Computed values

| crystal | symmetry | system | theory | remark | result |
|---|---|---|---|---|---|
| interstitial H in amorphous InGaZnO4 of low density (4.75 g/cm³) | - | 168-atom sample no. 3, Fermi level at the conduction band minimum, against ½H2 | HSE06 (relaxed in HSE06) | a learned potential made the glass; the activation energy is too high, to judge by measurements | E_f + Em (lowest formation energy, long-range migration barrier), q = +1 0.52 eV |
| free-standing rutile (P42/mnm) SnO2(100) slab with 6 cation layers | - | 2×1 periodicity, peroxide formed by adding 1 O to each face per 30 Å² cell | r²SCAN+rVV10 | not checked against measurements | surface stress along the 6.40 Å cell edge (tensile positive) 2.18 N/m; surface stress f⊥ (perpendicular to the 6.40 Å cell edge, positive for tension) 0.02 N/m; magnitude of the surface stress fxy (x along the 6.40 Å cell edge) 0.10 N/m |
| a-In-Ga-O (cation ratio In:Ga = 1:2) | - | O atom (bonded to 2 In and 1 Ga at 1.83 to 2.22 Å), quenched sample no. 3, free of defects | r²SCAN with semicore states | such values missed their lab check; a learned potential made the glass | nuclear quadrupole coupling constant C_Q of ¹⁷O 5.42 MHz |
| aqueous conversion of [CeO(C2H5NO2)(H2O)5]²⁺ (pentagonal bipyramidal, singlet, ligand bound by 1 carboxyl O, protonated at amine N) to [CeO(C2H5NO2)(H2O)4]²⁺ (pentagonal bipyramidal, singlet, ligand bound by 2 carboxyl O, protonated at amine N) | - | balanced by liquid water; ligand, in any protonation state: glycinate | PBE0-D3(BJ)/SMD//B3LYP-D4 with no outer waters | not checked against measurements | standard Gibbs energy difference (products − reactants) at 25 °C -4.4 kJ/mol |
| a shorted capacitor of polar (Pca21) Hf0.5Zr0.5O2 (001) between O-ended RuO2(100) electrodes | - | 8 cation planes thick, ordered alloy, rutile RuO2 strained to fit the film, abrupt single-domain model, polarization counted from cubic fluorite, with 1/2 O removed and 1/2 N added for each outermost cation at its top interface, polarized away from the top interface | r²SCAN+rVV10 | not checked against measurements; an electrode reconstructed | zero-field OOP polarization of the mid-film geometry (ref. cubic fluorite) 44.0 μC/cm²; out-of-plane lattice strain in the center of the film relative to bulk under the same in-plane strain 0.3 % |
| a shorted capacitor of tetragonal (P4mm) PbTiO3 (001) on SrO-ended SrRuO3(001) and under SrO-ended SrVO3(001) | - | 17 cation planes thick, ending in TiO2, cubic perovskite SrRuO3 and cubic perovskite SrVO3 strained to fit the film, abrupt single-domain model, polarized away from the top interface, reached by spontaneous reversal from the opposite polarity | PBEsol on r²SCAN+rVV10 geometries | not checked against measurements; carriers spilled into the film in r2SCAN+rVV10, so barriers and fields reflect a pinned band edge, not the interface | out-of-plane electric field in the film (negative when opposite to the polarization) -3.3 MV/cm |
| germanium (Ge) | - | V_Ge–P_Ge, at the measured lattice, charge -2, spin 1/2, about Cs symmetry, nucleus: Ge with 4 Ge at 2.45 to 2.49 Å, 4.33 Å from the atom with the most spin, mean of 2 alike | DD-PBE0 on HSE06 geometries | probably depends on the cell's size; sensitive to the k-mesh; the isotropic part lacks core polarization | a_iso(⁷³Ge) -7.80 MHz; anisotropic ⁷³Ge hyperfine coupling constant b (A∥ = a + 2b) -1.97 MHz |
| pristine (0001) facet of Ti | - | ordered monolayer of the amine C4H11N (R-NH2 → RNH2*, R = butyl), Γ = 3.85 molecules nm⁻², 2/cell | rev-vdW-DF2 | this kind of calculation missed its lab check; r2SCAN+rVV10's magnetism here may be an artefact; such changes were mostly too negative; without spin, though the layer may be magnetic | work function shift relative to the uncoated surface -2.42 eV |
| α-quartz silicon dioxide | - | Zr_Si–Ga_Si, total magnetic moment 2 μB for q = +1 and 1 μB for q = 0, metastable configuration at q = +1 | DD-r²SCAN | the same atoms are lower as another defect; such values missed their lab check | E(q = +1, Req of q = 0) − E(q = +1, Req of q = +1) 1.46 eV; mean number of phonons emitted (Huang–Rhys factor) on relaxing in charge state +1 from the charge 0 geometry 45; effective vibrational energy ħΩ of the charge +1 state along the +1/0 configuration coordinate 27 meV; E(q = 0, Req of q = +1) − E(q = 0, Req of q = 0) 1.64 eV; mean number of phonons emitted (Huang–Rhys factor) on relaxing in charge state 0 from the charge +1 geometry 43; effective vibrational energy ħΩ of the charge 0 state along the +1/0 configuration coordinate 32 meV |
| interstitially incorporated Ca in amorphous Zr2Al2O7 | - | total charge +2, sample mean over the set of cells | DD-PBE0 on r²SCAN geometries | not checked against measurements; a learned potential made the glass; a lower path may be missing | Em (10 Å, from lowest-energy site) 4.29 eV |
| rhombohedral antimony tritelluride | - | Cd_Sb center, under the most favourable growth conditions for the dopant, Δμ_Cd = -1.03 eV and Δμ_Sb = -0.33 eV relative to the elemental phases | r²SCAN+rVV10 with HSE06 band edges | an unsure finite-size correction; not checked against measurements | formation energy E_f of the defect with charge -1 for a Fermi level at the top of the valence band 0.16 eV; energy of defect formation with the Fermi level at the gap centre -0.06 eV |
| CFO* → CO* + F* on Pt(111) | - | - | r²SCAN+rVV10//rev-vdW-DF2 | not checked against measurements | reaction energy at infinite separation of the adsorbed species -0.27 eV |
| amorphous Al2O3 with a surface F coverage of 7.2 nm⁻² | - | etch step *AlF + *O + HF(g) + HF(g) → *AlF-F + *O-H + HF(g) (HF splitting its H-F bond over AlF and O, with a second HF as the proton's relay), site of one Al bound at the start to F at 1.78 Å plus O at 1.80, 1.88, 1.88 and 1.88 Å, in a 1.11 nm² cell | r²SCAN+rVV10 | one patch of a glass that a learned potential made; one site of one small amorphous model; the surface is metastable, as it has a lower form | Al-F distance at the transition state (a bond that the reaction forms) 1.85 Å; F-H distance at the transition state (a bond that the reaction forms) 1.26 Å; O-H distance at the transition state (a bond that the reaction forms) 1.36 Å; F-H bond length at the saddle point, shorter of two broken bonds 1.07 Å; F-H bond length at the saddle point, longer of two broken bonds 1.08 Å; lower bound on the imaginary frequency of the transition state 312 cm-1 |
| the gas-phase ion-pair formation e⁻ + Te(NHMe)(NEtMe) → Te(NHMe)⁻ + NEtMe⁺ (rearranged) + e⁻ | - | - | B2GP-PLYP-D3(BJ)//ωB97X-D3(BJ) | not checked against measurements | reaction threshold energy from thermochemistry at 0 K 5.46 eV |
| interstitial hydrogen in amorphous indium tin zinc oxide (In:Sn:Zn = 3:1:2) | - | N = 145 atoms, sample 5 | r²SCAN | a learned potential made the glass; not checked against measurements; the RPA puts such levels lower in energy | Ec − E(+1/-1) between the ground-state sites of the two charge states (q = -1: hydride only) -1.45 eV |
| interstitially incorporated Ge in amorphous TiB2 | - | atom relaxed after insertion at the largest voids, unweighted mean over sites | PBEsol on r²SCAN geometries | the same calculation in r2SCAN missed its lab check; a learned potential made the glass; other atoms move most in some hops; the glass settled further at some sites; an estimate, as the glass settled further at some sites; some hops end in hardly any well; some hops don't start from their lowest state; single hops understate the barrier to diffusion | solution energy at the transition state of the lowest-barrier hop (bulk Ge reference) 2.69 eV |
| an extra Mn atom in fluorosilicate glass (SiOF) with 7% F | - | charge +1, Fermi level at mid-gap, mean over cells' lowest sites | DD-PBE0 on r²SCAN geometries | not checked against measurements; the glass is a bond-switching model | E_sol vs. isolated Mn atom -1.62 eV |
| rhombohedral LaAlO3 | R-3c | He migration by the interstitial mechanism, path: the lowest for long-range travel, charge 0 | r²SCAN | rough, as the host's stress is far from linear; depends on the cell's size; not checked against measurements | lowest principal component of the activation elastic dipole tensor, transition state minus the orientation average of the ground state (positive if the crystal expands) -5.0 eV; middle principal value of the elastic dipole difference between the transition state and the orientational average of the ground state, positive for expansion -3.7 eV; ΔP_max, largest principal elastic dipole of the transition state after subtracting the orientation-averaged ground-state dipole (positive for dilatation of the crystal) 16.0 eV |
| a-In-Zn-O (cation ratio In:Zn = 2:1) | - | H atom (neighbours Zn at 1.62 Å (which has 3 O), Zn at 1.67 Å (3 O); nearest O at 2.72 and 2.77 Å) at interstitial H (charge -1; as H on metal; nearest metals Zn at 1.6 Å, Zn at 1.7 Å, In at 2.9 Å, In at 3.3 Å and Zn at 3.6 Å) | r²SCAN | such values missed their lab check, which had only other elements; a learned potential made the glass; usually not the lowest form at this charge; includes a lasting rearrangement of the glass; the sign means little, as η is near 1 | NQCC C_Q for ²H 0.050 MHz; electric field gradient asymmetry parameter 0.91 |
| gaseous CF2BrI | - | name: bromodifluoroiodomethane | binary-encounter-Bethe (BEB) theory on G0W0 levels//ωB97X-D3(BJ) | not checked against measurements | incident electron energy at maximum ionization cross section 73 eV |
| monoclinic gallia | - | Mg_Ga–Mg_Ga, charge +1, spin 3/2, on the Ga site with 6 O at a mean 2.00 Å and the Ga site with 6 O at a mean 2.00 Å, about C1 symmetry, nucleus: Mg with 6 O at 2.01 to 2.15 Å, part of the defect, 3.58 Å from the atom with the most spin | DD-PBE0 on HSE06 geometries | the isotropic part lacks core polarization | ²⁵Mg Fermi contact term a_iso 0.58 MHz; axial component b of the ²⁵Mg hyperfine tensor (A∥ = A_iso + 2b) -0.07 MHz |
| cadmium telluride (CdTe) | F-43m, cubic | under [110] uniaxial compressive stress | r²SCAN | past the first instability in r2SCAN | compressive load per unit instantaneous area at 12% axial shortening 6.01 GPa; compressive load per unit instantaneous area at 14% axial shortening 7.41 GPa; compressive load per unit instantaneous area at 16% axial shortening 9.04 GPa; compressive load per unit instantaneous area at 18% axial shortening 10.7 GPa; compressive load per unit instantaneous area at 20% axial shortening 12.7 GPa; compressive load per unit instantaneous area at 22% axial shortening 14.2 GPa |
| CH3 adsorbed on Al-terminated Al3Ta(110) precovered with 17.2 Al per nm² | - | 1.4 nm² cell | rev-vdW-DF2 | this method missed its lab check on clean surfaces; the surface itself rearranges | surface binding energy of the adsorbate, Eb (negative if bound) -1.89 eV; ΔΔE_ads vs. clean surface (positive = weaker binding) 0.23 eV |
| the reaction Ni(CH2CHCH2)2* → Ni(CH2CHCH2)(CH2CHCH)* + H* on Al-terminated NiAl(100) | - | - | rev-vdW-DF2 | - | r(C···H) of the scissile bond in the transition structure 1.62 Å; magnitude of the imaginary vibrational wavenumber at the saddle point, slab kept rigid 883 cm-1; net adsorbate charge at the transition state from Bader analysis -3.51 e; ZPVE correction to the forward barrier height -0.16 eV |